{"formula": "initially clean Al(111) with 4.8 Br atoms added per nm²", "case": "recoil ejection of AlBr from the surface, 3.276 eV outward recoil normal to the surface applied to all of AlBr including shared ligands, one trajectory, 7 Al-Al and 1 Br-Al bonds to the surface, Al 3.38 Å below the highest atom, A = 0.83 nm², T = 0 K", "xc": "r2SCAN molecular dynamics", "out-of-plane translational kinetic energy of the AlBr group at time 249.22 fs [eV]": 0.27, "out-of-plane translational kinetic energy of the AlBr group at time 331.03 fs [eV]": 0.18, "out-of-plane translational kinetic energy of the AlBr group at time 416.74 fs [eV]": 0.16}